Computed values

| formula | symmetry | system | theory | remark | electronic density of states near the Fermi level (within about 0.2 eV) [states/eV per atom] |
|---|---|---|---|---|---|
| InGaBi2 | - | (110)-oriented slab, about 13 Å thick (on the ordered crystal's own axes), with Sb for the outermost Bi | DFT-PBEsol | doubtful | 0.415 |
| Ca4La | R-3m | - | vdW-DF3-opt2 | - | 1.534 |